crystal  space group  system  theory  remark  result
indium gallium sulfide (InGaS3)  R3c  (11-20) surface, 9.5 Å thick film  r²SCAN+D3(BJ)  -  ionization energy 6.78 eV
IrRh2Sn  I4/mmm  (100) surface, 4.0 Å film  DFT-PBEsol  -  density of states within about 0.2 eV of the Fermi level 1.153 states/eV per atom
Bi4SSb4Se7Te4  -  ultrathin sheet  DFT-PBE  doubtful  ionization energy 5.57 eV
Cd2S2SeZn  P3m1  (11-20) surface, 6.2 Å thick film  PET-MAD-S 1.6+D3(BJ) (machine-learned potential)  -  surface energy 0.61 J/m2